Te-doped 4H-SiC (P6₃mc, 1.3×10²¹ cm⁻³, 2.78% of Si sites substituted) (neutral dopant in a periodic supercell, quasi-cubic site with 4 C neighbors, undoped r2SCAN lattice parameters, C_s site symmetry, without SOC) was studied in HSE06 on r2SCAN geometries (remark: not checked against measurements; another form is close in energy, and other methods may prefer it), where its theoretical mean energy of the Te p level in the gap (above the valence band edge) equals 2.07 eV, its theoretical bottom of the Te p level in the gap (above the valence band edge) equals 1.92 eV, its theoretical top of the Te p level in the gap (above the valence band edge) equals 2.21 eV, its filling of the Te p level in the gap equals 100 % and its share on Te of the Te p level in the gap equals 33 %.
GaN (space group P63mc) doped with 2.7×10²¹ cm⁻³ Te (6.25% of the N sublattice) (neutral dopants in a periodic supercell, undoped r2SCAN lattice parameters, without SOC) was studied in TASK on r2SCAN geometries (remark: not checked against measurements; its carriers are neither clearly free nor bound; the valence band edge is ill-defined), where its theoretical mean energy of the Te p level in the gap (above the valence band edge) equals 0.67 eV, its theoretical bottom of the Te p level in the gap (above the valence band edge) equals 0.33 eV, its theoretical top of the Te p level in the gap (above the valence band edge) equals 1.18 eV, its filling of the Te p level in the gap equals 100 % and its share on Te of the Te p level in the gap equals 39 %.